DFT results

Within r2SCAN+rVV10, the etch step (*N)3SiF + HF(g) + HF(g) → (*N)2SiF2 + *NH + HF(g) (HF breaking the Si-N back bond, with a second HF as the proton's relay) on a-Si$_{3}$N$_{4}$ surface at coverages of 4.3 nm⁻² for NH$_{2}$ and 4.3 nm⁻² for NH (at the Si that starts bonded to F at 1.60, N at 1.73, N at 1.76 and N at 1.78 Å, whose 1.78 Å bond breaks, 1.16 nm² cell) (remark: not checked against measurements; a proton is already shared or passed in the adsorbed state; one patch of a glass that a learned potential made; one site of one small amorphous model; the surface is metastable, as it has a lower form) is found to have an E(slab with both reactants co-adsorbed) − E(slab) − ΣE(isolated molecules) of -1.68 eV.
Within HSE06-D3(BJ)//r2SCAN+rVV10, the etch step (*O)3SiF + HF(g) + H2O(g) → (*O)2SiF2 + *OH + H2O(g) (HF breaking the Si-O back bond, with H2O as the proton's relay) on amorphous SiO$_{2}$ with a surface F coverage of 4.1 nm⁻² (at the Si that starts bonded to F at 1.56, O at 1.61, O at 1.62 and O at 1.64 Å, whose 1.64 Å bond breaks, 1.45 nm² cell) (remark: not checked against measurements; one patch of a glass that a learned potential made; one site of one small amorphous model; the surface is metastable, as it has a lower form) is found to have an E(slab with both reactants co-adsorbed) − E(slab) − ΣE(isolated molecules) of -0.95 eV, a net energy change from isolated reactants to isolated products of -1.19 eV, a reaction energy from separated reactants to separated products at the most favorable site found of -1.33 eV, a reaction energy from separated reactants to adsorbed products of -1.77 eV and a desorption energy E$_{des}$ of the volatile product of 0.59 eV.
The etch step (*Ge)2(*GeH)Si(OH) + HF(g) + H2O(g) → (*Ge)(*GeH)SiF(OH) + *GeH + H2O(g) (HF breaking the Si-Ge back bond, with H2O as the proton's relay) on (OH + H)/Si$_{0.5}$Ge$_{0.5}$(100) (one Si–OH and one Ge–H per dimer, alternate sides of the row) (at the Si that starts bonded to O at 1.66, Ge at 2.39, Ge at 2.39 and Ge at 2.46 Å, whose 2.39 Å bond breaks, 1.22 nm² cell) was studied in RPBE//r2SCAN+rVV10 (remark: not checked against measurements; one random arrangement of the alloy), where its E(slab with both reactants co-adsorbed) − E(slab) − ΣE(isolated molecules) equals -0.56 eV, its net energy change from isolated reactants to isolated products equals -0.13 eV, its reaction energy from separated reactants to separated products at the most favorable site found equals -0.35 eV and its reaction energy from separated reactants to adsorbed products equals -0.33 eV.
Within r2SCAN+rVV10, the etch step (*Ge)2(*GeH)Ge(OH) + H2O(g) + H2O(g) → (*Ge)(*GeH)Ge(OH)2 + *GeH + H2O(g) (H2O breaking the Ge-Ge back bond, with a second H2O as the proton's relay) on Ge(100)-(2×1), with one OH and one H on each dimer, and every OH on the same side of the row (at the Ge that starts bonded to O at 1.80, Ge at 2.44, Ge at 2.45 and Ge at 2.52 Å, whose 2.45 Å bond breaks, 1.28 nm² cell) (remark: not checked against measurements) is found to have an E(slab with both reactants co-adsorbed) − E(slab) − ΣE(isolated molecules) of -1.45 eV, a net energy change from isolated reactants to isolated products of 0.14 eV, a reaction energy from separated reactants to adsorbed products of -0.39 eV and a desorption energy E$_{des}$ of the volatile product of 0.53 eV.
Within HSE06-D3(BJ)//r2SCAN+rVV10, the etch step *ZrF2 + *O + HF(g) + HF(g) → *ZrF2-F + *O-H + HF(g) (HF splitting its H-F bond over ZrF2 and O, with a second HF as the proton's relay) on fluorinated monoclinic ZrO2(001), with 7.5 bridging F per nm² (1.07 nm² cell) (remark: not checked against measurements) is found to have an E(slab with both reactants co-adsorbed) − E(slab) − ΣE(isolated molecules) of -1.39 eV, a net energy change from isolated reactants to isolated products of -1.41 eV, a reaction energy from separated reactants to adsorbed products of -1.99 eV and a desorption energy E$_{des}$ of the volatile product of 0.57 eV.
The etch step (*Si)3Si(OH) + HF(g) + HF(g) → (*Si)2SiF(OH) + *SiH + HF(g) (HF breaking the Si-Si back bond, with a second HF as the proton's relay) on Si(111) surface with each topmost Si atom capped by a single OH (1.15 nm² cell) was studied in rev-vdW-DF2//r2SCAN+rVV10 (remark: not checked against measurements), where its E(slab with both reactants co-adsorbed) − E(slab) − ΣE(isolated molecules) equals -1.61 eV, its net energy change from isolated reactants to isolated products equals -0.52 eV, its reaction energy from separated reactants to separated products at the most favorable site found equals -0.71 eV and its reaction energy from separated reactants to adsorbed products equals -0.98 eV.